Computed values

When Hf2PdPt9 [#123] is calculated with r2SCAN meta-GGA, the σ_abs/V for a small spherical nanoparticle in water at λ = 400–700 nm is 12 μm²/μm³ and the σ_abs/V for a small spherical nanoparticle in water at λ = 700–1350 nm is 4.2 μm²/μm³.